Calculated properties

r2SCAN+D3(BJ) gives F6 In1 Pd1 in No. 12 a volume per atom of 14 Å3/atom.
GFN1-xTB (tight binding) predicts that SnGe in P63/mmc has a volume per atom of 28 Å3/atom.
AM05 gives ordered Na0.625Li0.375 in No. 229 a volume per atom of 31 Å3/atom.
MACE-MPA-0 (machine-learned potential) predicts that ScGaAl2O6 in P-3m1 has a volume per atom of 10 Å3/atom.
HSE06 gives Cd4 S3 Te3 Zn2 in No. 8 a volume per atom of 28 Å3/atom.
AM05 gives Ba1 Ca4 P2 Sb2 Sr1 in No. 107 a volume per atom of 36 Å3/atom.
PBEsol gives La1 Mg4 Sr3 in No. 123 a volume per atom of 34 Å3/atom.
PET-OMat-S (machine-learned potential) gives Ni1 Pd4 Pt4 in No. 139 a volume per atom of 15 Å3/atom.